DFT results

Ba2CaBi2CuF14 (space group C2/c) / r2SCAN+U / 5p orbital population per Ba atom (occupied states) 6.0 / mean energy of the filled barium 5p states measured from the valence band edge -9.72 eV / 6s orbital population per Bi atom (occupied states) 1.8 / mean energy of the filled bismuth 6s states measured from the valence band edge -6.90 eV / 6p orbital population per Bi atom (occupied states) 1.0 / mean energy of the filled bismuth 6p states measured from the valence band edge -3.80 eV
triclinic W<sub>4</sub>PCl<sub>11</sub> (space group P1, #1) / r2SCAN+U+rVV10 / volume 24.9 Å³ per atom
SrY2F8 (space group C2/m) / DFT (r2SCAN) / stiffness matrix element C<sub>44</sub> 18.0 GPa / stiffness matrix element C<sub>55</sub> 40.3 GPa / stiffness matrix element C<sub>66</sub> 6.7 GPa / stiffness matrix element C<sub>15</sub> -0.8 GPa / stiffness matrix element C<sub>25</sub> -7.0 GPa / stiffness matrix element C<sub>35</sub> -15.8 GPa
monoclinic Ta<sub>2</sub>PtSe<sub>6</sub> (space group C2/m, #12) / r2SCAN+rVV10 / Drude plasma frequency 2.37 eV / r.m.s. Fermi speed 4.10 ×10⁵ m/s / ρλ 38.7 ×10⁻¹⁶ Ω m² / ω<sub>p</sub>,min 0.79 eV / maximum plasma energy ħω_p 3.35 eV / ρλ product along the best axis 21.5 ×10⁻¹⁶ Ω m²